First-principles data

We ran DFT (r2SCAN) on a Cl-on-Br substitution in Tl5Te2Br in I4/mcm (sublattice concentration 1/4) and found that its unit cell dimension a is 9.122 Å, its lattice constant c is 13.09 Å, its average distance from the dopant site to its 10 nearest neighbors is 3.598 Å and its relative change in mean atomic volume is -0.632 %.